Simulation summary

Compound	Space group	System	Theory	Remark	Result
Bi2Te3	R-3m	sheet, 1 layer	PBE+D3(BJ)	-	average nearest-neighbor distance 3.093 Å; thickness excluding van der Waals radii 7.575 Å; a 4.350 Å
tetragonal CrTaO4 (chromium tantalum oxide)	I41md	-	PBEsol	-	a 6.574 Å; unit cell dimension c 5.966 Å; ρ_calc 7.650 g cm⁻³; average nearest-neighbor distance 1.942 Å; shortest interatomic distance d_min 1.927 Å
monoclinic TiO2 (titanium oxide)	C2	Al substituting for Ti (site 4 of 4), 12.5% Al	PBE	-	total magnetic moment per cell 1 Bohr magnetons; maximum atom-resolved spin moment 0.381 Bohr magnetons
CaAu2Cd	Fm-3m	(110) surface, 4.9 Å film	AM05	-	calculated band-gap energy 0.00 eV
CdPSe3	R-3	sheet, 2 layers	rev-vdW-DF2	-	cleavage energy E_cl 0.28 J/m2
orthorhombic AlAs2In2Sb	Imm2	-	PET-OMat-S (machine-learned potential)	-	enthalpy of formation -0.22 eV per atom
tetragonal ZrSn3O8 (zirconium tin oxide)	I-42m	-	PBE	-	ρ_calc 6.707 g cm⁻³; unit cell dimension c 10.93 Å; mean separation ⟨d⟩ between tin and its 4 closest neighbors 2.042 Å
NbSi2	P3212	neutral H interstitial, 27-atom cell	PBEsol	doubtful: the average over energy may be far from the value at the Fermi level itself, and can even change the other way	density of states N(E) averaged over approximately E_F ± 0.4 eV 0.316 states/eV per atom
wurtzite AlN	P63mc	-	PBEsol	-	hole conductivity effective mass (directional harmonic mean) 0.646 m₀
CaMgH4	P21/m	neutral H vacancy (site 3 of 4), 24-atom cell	PBE	-	average displacement of first-nearest-neighbor atoms away from the defect site -0.009 Å; maximum change in position of a host atom 0.058 Å
orthorhombic W-Mo compound W5Mo (010) surface	Cmmm	9.0 Å film	PET-OMAD-S (machine-learned potential)	-	specific surface energy 3.40 J/m2
trigonal Ge2Si3Sn	P3m1	neutral H interstitial, under +1% of biaxial strain in the (0001) plane (on the ordered crystal's own axes), 24-atom cell, from the pure elements	r2SCAN	doubtful: it includes the strain energy of another functional's geometry	defect formation energy 1.42 eV